Calculated properties

crystal; system; theory; remark; result
hydroxylated monoclinic HfO2(-111), with 2.3 terminal OH and 2.3 bridging OH per nm²; reaction O-H* + Cu(hfac)2 → O-Cu(hfac)* + Hhfac (first ligand exchange), 1.31 nm² cell; HSE06-D3(BJ)//r2SCAN+rVV10; "r2SCAN+rVV10 missed its lab check on barriers; a higher saddle may lie on the way; a lower path may exist"; "activation barrier (from the adsorbed state) 1.12 eV; transition-state energy (relative to the separated reactants) -1.38 eV; reverse barrier (from an intermediate) 0.36 eV; overall barrier (largest rise from any state to a later one, desorption included) 2.11 eV"
Ge(100) 2×1 with both atoms of every dimer bearing one F; "etch step (*Ge)2GeF2 + F(g) → (*Ge)GeF3 + *Ge• (F• breaking the Ge-Ge back bond; once the site has reacted with 1 F2), 1.28 nm² cell"; RPBE//r2SCAN+rVV10; "r2SCAN+rVV10 missed its lab check on barriers; a barrierless path may exist; any barrier to the etchant's arrival is left out; its electronic state is in doubt; no saddle was found; semilocal DFT tends to lower or remove radicals' barriers"; "activation barrier (from the start of the path) 0.17 eV; overall barrier (largest rise from any state to a later one) 0.17 eV"
F/NH-terminated a-Si₃N₄ (4.3 F/nm², 4.3 NH/nm²); "etch step (*N)2SiF2 + FNO(g) → (*N)SiF3 + *N(NO) (FNO breaking the Si-N back bond; once the site has reacted with 1 HF), at the Si that starts bonded to F at 1.58, F at 1.58, N at 1.72 and N at 1.74 Å, whose 1.72 Å bond breaks, 1.16 nm² cell"; RPBE//r2SCAN+rVV10; "r2SCAN+rVV10 missed its lab check on barriers; a lower path may exist; its edge-sharing tetrahedra may be unusually reactive; one patch of a glass that a learned potential made; one site of one small amorphous model; the surface is metastable, as it has a lower form"; "activation barrier (from the adsorbed state) 0.98 eV; transition-state energy (relative to the separated reactants) 0.93 eV"
otherwise H-passivated Ge(001)-2×1 surface; reaction CH3* + H* → CH4(g) (recombinative desorption) at the two atoms of one dimer (Ge-CH3 and Sn-H), 2.56 nm² cell; rev-vdW-DF2//r2SCAN+rVV10; "r2SCAN+rVV10 missed its lab check on barriers; the surface rearranged as it relaxed"; "activation barrier 1.77 eV; reverse barrier (from the adsorbed products) 1.63 eV"
alpha-cristobalite SiO₂ (101) surface, single silanol coverage 4.9 /nm²; "reaction O-SiHMe(OEt)* + O3 → O-SiH(OEt)(OOOMe)* (oxidant's insertion; following O-H* + SiHMe(OEt)2 → O-SiHMe(OEt)* + EtOH; the grafted Si is bonded to one O of the surface), 1.63 nm² cell"; RPBE//r2SCAN+rVV10; "not checked against measurements; a lower path may exist; one determinant describes ozone poorly"; "activation barrier (from the adsorbed state) 0.82 eV; transition-state energy (relative to the separated reactants) 1.04 eV; reverse barrier 3.07 eV; overall barrier (largest rise from any state to a later one) 1.04 eV"
bare Al(111) facet; reaction N2H4 → NHNH2* + H* (dissociative adsorption), 1.10 nm² cell; RPBE//r2SCAN+rVV10; r2SCAN+rVV10 missed its lab check on barriers; "activation barrier (from the adsorbed state) 1.16 eV; transition-state energy (relative to the separated reactants) 0.79 eV; reverse barrier 1.11 eV"
clean GaP(001)-2×4 with mixed dimers; "reaction Si2H6(g) → SiH3* + SiH3* (dissociative adsorption; SiH3 goes to the Ga atom and SiH3 to the P atom) at the two atoms of one dimer (bare Ga and bare P), 2.36 nm² cell"; RPBE//r2SCAN+rVV10; "r2SCAN+rVV10 missed its lab check on barriers; the path's product lies well above the lowest"; "activation barrier (from the adsorbed state) 0.95 eV; transition-state energy (relative to the separated reactants) 1.14 eV; reverse barrier 0.52 eV; overall barrier (largest rise from any state to a later one) 1.14 eV"
(101̄0)-oriented AlN with one Al–OH bond per surface Al and one N–H bond per surface N; etch step *Al + *OH + HF(g) + NH3(g) → *Al-F + H2O(g) + NH3(g) (HF turning OH into H2O, with NH3 as the proton's relay), 0.93 nm² cell; RPBE//r2SCAN+rVV10; "not checked against measurements; a higher saddle may lie on the way; the saddle covers only a later part of the step; the surface is metastable, as it has a lower form"; "activation barrier (from the start of the path) 0.62 eV; transition-state energy (relative to the separated reactants) -0.03 eV; overall barrier (largest rise from any state to a later one, desorption included) 0.62 eV"
hydroxylated α-Al2O3(0001), with 15.3 bridging OH per nm²; "reaction O-H* + (O)2Zr(NEtMe)2* → (O)3Zr(NEtMe)* + HNEtMe (later ligand exchange; following O-H* + Zr(NEtMe)4 → O-Zr(NEtMe)3* + HNEtMe and then O-H* + O-Zr(NEtMe)3* → (O)2Zr(NEtMe)2* + HNEtMe; the grafted Zr is bonded to two O and one OH of the surface), 1.37 nm² cell"; rev-vdW-DF2//r2SCAN+rVV10; r2SCAN+rVV10 missed its lab check on barriers; "activation barrier 0.08 eV; reverse barrier (from the adsorbed products) 0.72 eV; overall barrier (largest rise from any state to a later one, desorption included) 0.80 eV"
clean cation-polar (A) InP(111)-2×2 surface; "reaction AsH3(g) → AsH2* + H* (dissociative adsorption; AsH2 goes to the In atom and H to the P atom) at two bonded surface atoms (bare In and bare P), 1.80 nm² cell"; r2SCAN+rVV10; this method missed its lab check on barriers; "activation barrier (from the adsorbed state) 0.85 eV; transition-state energy (relative to the separated reactants) 0.47 eV; reverse barrier 1.33 eV"
clean bixbyite In₂O₃(111) surface; etch step Br2(g) → Br (on 1 O) + Br (on 2 In) (Br2 breaking its Br-Br bond), 1.78 nm² cell; rev-vdW-DF2//r2SCAN+rVV10; "not checked against measurements; a barrierless path may exist; a lower path may exist"; "activation barrier (from the adsorbed state) 0.20 eV; transition-state energy (relative to the separated reactants) -0.60 eV; reverse barrier 0.71 eV"
amorphous Si:H at 10 at.% H concentration (cell composition H₁₂Si₁₀₈); reaction Si-H + HBr → Si-Br + H2 of one molecule with one Si-H bond, at one 1.49 Å bond picked for a low transition state, with the attacked Si bonded to H at 1.49, Si at 2.37, Si at 2.42 and Si at 2.48 Å, and the leaving H to 1 Si; rev-vdW-DF2 on r2SCAN+rVV10 geometries; "barely checked against measurements; a learned potential made the glass; other bonds change too; probably about 0.2 eV too low, to judge by coupled cluster on molecules; the highest of 3 saddles; a higher saddle may lie on the way; the gap nearly closes, so one determinant may be unreliable"; activation barrier (from the molecule's lowest state beside the bond) 0.14 eV
Si₀.₅Ge₀.₅(100)-(2×1) surface, each dimer atom capped by one F; "etch step (*Ge)GeF3 + HF(g) → *GeH + GeF4(g) (HF breaking the last Ge-Ge back bond; once the site has reacted with 2 F2), 1.22 nm² cell"; RPBE//r2SCAN+rVV10; "r2SCAN+rVV10 missed its lab check on barriers; one random arrangement of the alloy"; "activation barrier (from the adsorbed state) 2.02 eV; transition-state energy (relative to the separated reactants) 2.00 eV; reverse barrier (from the adsorbed products) 1.99 eV"
amorphous Si₂N₂O surface with 1.7 NH₂/nm², 3.4 OH/nm² and 3.4 NH/nm²; etch step (*N)(*O)2Si(OH) + H2O(g) → (*O)2Si(OH)2 + *NH (H2O breaking the Si-N back bond, with a neighbouring group of the surface as the proton's relay), at the Si that starts bonded to O at 1.62, O at 1.63, O at 1.63 and N at 1.71 Å, whose 1.71 Å bond breaks, 1.18 nm² cell; r2SCAN+rVV10; "this method missed its lab check on barriers; a higher saddle may lie on the way; a lower path may exist; its edge-sharing tetrahedra may be unusually reactive; one patch of a glass that a learned potential made; one site of one small amorphous model; the surface is metastable, as it has a lower form"; "activation barrier (from the adsorbed state) 1.28 eV; transition-state energy (relative to the separated reactants) 0.27 eV; reverse barrier 0.71 eV"
Si(100)-2×1 with the dangling bond of every dimer atom saturated by one I; etch step (*Si)2(*SiI)SiI + MeOH(g) → (*Si)2(*SiI)Si(OCH3) + HI(g) (MeOH replacing I), 1.18 nm² cell; HSE06-D3(BJ)//r2SCAN+rVV10 with a ωB97M-V cluster correction; "r2SCAN+rVV10 missed its lab check on barriers; includes the strain of a crowded layer"; "activation barrier (from the adsorbed state) 1.67 eV; transition-state energy (relative to the separated reactants) 1.44 eV; overall barrier (largest rise from any state to a later one, desorption included) 1.67 eV"
clean monoclinic WO₃(001); reaction H2O → OH* + H* (dissociative adsorption), 1.08 nm² cell; rev-vdW-DF2//r2SCAN+rVV10; r2SCAN+rVV10 missed its lab check on barriers; "activation barrier (from the adsorbed state) 1.19 eV; transition-state energy (relative to the separated reactants) 0.13 eV; reverse barrier 0.03 eV; overall barrier (largest rise from any state to a later one) 1.19 eV"
TiN(111), with a full layer of NH in the places of the next N; reaction N-H* + MoO2Cl2 → N-MoO2Cl* + HCl (first ligand exchange), 0.93 nm² cell; RPBE//r2SCAN+rVV10; "r2SCAN+rVV10 missed its lab check on barriers; a lower path may exist; other bonds change too; the path was followed in a higher electronic state"; "activation barrier (largest rise from a minimum to a saddle) 1.56 eV; reverse barrier (largest rise from a minimum to a saddle) 1.16 eV"
GeSe₂ glass; reaction Ge-Se + HBr → Ge-Br + H-Se of one molecule with one Ge-Se bond, at the bond with the lowest transition state found; r2SCAN on r2SCAN+rVV10 geometries; "barely checked against measurements; a learned potential made the glass; probably about 0.2 eV too low, to judge by coupled cluster on molecules"; activation barrier (from the molecule's lowest state beside the bond) 0.62 eV
(0001) LaF₃; "ligand transfer F* + AlCl(CH3)2 → CH3* + AlFCl(CH3), which hands CH3 to a top La atom (originally bonded to 9 F; already with 1 CH3 in place of as many F), 1.33 nm² cell"; rev-vdW-DF2//r2SCAN+rVV10; "r2SCAN+rVV10 missed its lab check on barriers; a higher saddle may lie on the way; a lower path may exist"; "activation barrier (from the adsorbed state) 2.06 eV; transition-state energy (relative to the separated reactants) 0.49 eV; reverse barrier (from the adsorbed products) 0.52 eV"
bare Ta(110) facet; reaction Ni(CO)4 → Ni(CO)3* + CO* (dissociative adsorption), 1.23 nm² cell; r2SCAN+rVV10; this method missed its lab check on barriers; "activation barrier (from the adsorbed state) 0.60 eV; transition-state energy (relative to the separated reactants) -6.94 eV; reverse barrier 0.13 eV"
pristine tetragonal SrTiO₃(001) with TiO₂ termination; etch step PF3(g) → F (on 1 Ti) + PF2 (on 1 O and 1 Ti) (PF3 breaking its P-F bond), 1.21 nm² cell; RPBE//r2SCAN+rVV10; not checked against measurements; "activation barrier (from the adsorbed state) 0.13 eV; transition-state energy (relative to the separated reactants) 0.41 eV; reverse barrier 1.47 eV; overall barrier (largest rise from any state to a later one) 0.41 eV"
bare GaAs(111)B-(2×2); reaction CBr4(g) → CBr3* + Br* (dissociative adsorption) at two atoms of one trimer (bare As and bare As), 1.66 nm² cell; rev-vdW-DF2//r2SCAN+rVV10; "r2SCAN+rVV10 missed its lab check on barriers; a structure isn't fully relaxed; the path was followed in a higher electronic state"; "activation barrier (from the adsorbed state) 1.21 eV; transition-state energy (relative to the separated reactants) 0.69 eV; reverse barrier 1.54 eV; overall barrier (largest rise from any state to a later one) 1.21 eV"
fluorinated w-ZnO(101̄0) bearing 11.9 F per nm²; etch step *ZnF2 + HCl(g) → *ZnF2-Cl + H (on 1 O), where Cl is shared with Zn (HCl splitting its H-Cl bond), 1.34 nm² cell; r2SCAN+rVV10; "not checked against measurements; no saddle was found; the barrier from the intact adsorbed state is unknown; the surface is metastable, as it has a lower form"; activation barrier (from the start of the path) 0.00 eV
hydroxylated rutile SnO₂(110) (4.7 terminal OH nm⁻², 4.7 bridging OH nm⁻²); "reaction O-ZnCl* + H2O → O-Zn(OH)* + HCl (co-reactant's ligand exchange; following O-H* + ZnCl2 → O-ZnCl* + HCl; the grafted Zn is bonded to one O and one OH of the surface), 1.29 nm² cell"; HSE06-D3(BJ)//r2SCAN+rVV10; "r2SCAN+rVV10 missed its lab check on barriers; a lower path may exist; no saddle was found; other bonds change too; sensitive to the slab's thickness"; activation barrier (from the adsorbed state) 1.97 eV
Al₂SiO₅ glass; reaction Al-O + HBr → Al-Br + H-O of one molecule with one Al-O bond, at the bond with the lowest transition state found; r2SCAN+rVV10; "barely checked against measurements; a learned potential made the glass; probably about 0.2 eV too low, to judge by coupled cluster on molecules; the search is unsure in glasses with a metal; the molecule may have easier ways to react"; activation barrier (from the molecule's lowest state beside the bond) 0.41 eV
hydroxylated m-ZrO₂(1̄11) surface bearing 2.3 terminal and 2.3 bridging OH plus 2.3 H₂O per nm²; reaction O-H* + Sn(NMe2)4 → O-Sn(NMe2)3* + HNMe2 (first ligand exchange), 1.33 nm² cell; RPBE//r2SCAN+rVV10; "r2SCAN+rVV10 missed its lab check on barriers; a barrierless path may exist; a lower path may exist"; "activation barrier (from the adsorbed state) 0.12 eV; transition-state energy (relative to the separated reactants) 0.98 eV; reverse barrier (from the adsorbed products) 0.17 eV"
BPSG with an atomic ratio B:P:Si = 3:2:14 (modeled as Si₂₈B₆P₄O₇₅); reaction B-O + H2S → B-SH + H-O of one molecule with one B-O bond, at the bond with the lowest transition state found; r2SCAN+rVV10; "barely checked against measurements; the glass is a bond-switching model; probably about 0.2 eV too low, to judge by coupled cluster on molecules; the attacked bond doesn't fully break; a higher saddle may lie on the way"; activation barrier (from the molecule's lowest state beside the bond) 1.50 eV
bare Re(0001) facet; reaction N2H4 → NH2* + NH2* (dissociative adsorption), 1.05 nm² cell; r2SCAN+rVV10; this method missed its lab check on barriers; "activation barrier (from the adsorbed state) 0.39 eV; transition-state energy (relative to the separated reactants) -1.34 eV; reverse barrier 2.47 eV"
GaF3(01-12) at its fivefold site; ligand transfer F* + BBr3 → Br* + BFBr2, which hands Br to a top Ga atom (originally bonded to 5 F), 2.01 nm² cell; ωB97M-V//r2SCAN+rVV10; "r2SCAN+rVV10 missed its lab check on barriers; a lower path may exist; the saddle may be that of another motion"; "activation barrier (from the adsorbed state) 0.10 eV; transition-state energy (relative to the separated reactants) -1.18 eV; reverse barrier (from the adsorbed products) 0.11 eV"
amorphous CaMgSi2O6; reaction Ca-O + H2 → Ca-H + H-O of one molecule with one Ca-O bond, at one 2.45 Å bond picked for a low product, with the attacked Ca bonded to 5 O, and the leaving O to 1 Si, 1 Mg and 1 Ca at angles of 98° and 137° to the bond; rev-vdW-DF2 on r2SCAN+rVV10 geometries; "barely checked against measurements; a learned potential made the glass; other bonds change too; probably about 0.2 eV too low, to judge by coupled cluster on molecules; the search is unsure in glasses with a metal; includes the molecule's move from another atom, where it may react more easily"; activation barrier (from the molecule's lowest state beside the bond) 1.00 eV
H-covered In0.5Ga0.5P(001)-2×2; "reaction Zn(C2H5)2(g) + H* → ZnC2H5* + C2H6(g) (exchange with a surface group; the molecule's C atom bonds to the surface group's H atom, and the rest of the molecule stays on the surface) at a surface P atom, one H on each dimer, 1.28 nm² cell"; HSE06-D3(BJ)//r2SCAN+rVV10; "not checked against measurements; one random arrangement of the alloy"; "activation barrier (from the adsorbed state) 0.76 eV; transition-state energy (relative to the separated reactants) -0.13 eV; reverse barrier (from the adsorbed products) 1.45 eV; overall barrier (largest rise from any state to a later one, desorption included) 0.76 eV"
HfF4(-111); ligand transfer F* + AlCl(CH3)2 → Cl* + AlF(CH3)2, which hands Cl to a top Hf atom (originally bonded to 6 F), 1.78 nm² cell; RPBE//r2SCAN+rVV10; "r2SCAN+rVV10 missed its lab check on barriers; a higher saddle may lie on the way; a lower path may exist"; "activation barrier (from the adsorbed state) 0.38 eV; transition-state energy (relative to the separated reactants) 0.17 eV; reverse barrier (from the adsorbed products) 0.15 eV"